Simulation summary

1. near-interface O interstitial in the o-HfO2(100)/a-SiO2 stack, 6.2 Å into the amorphous SiO2 from interface 2, bonded to 2 Si at charge 0, bonded to 2 Si at charge -2: TASK (remark: one site in one model; its depth differs with its charge; the same calculation in HSE06 missed its lab check) ε(0/-2) − E_VBM (orthorhombic HfO2) 1.92 eV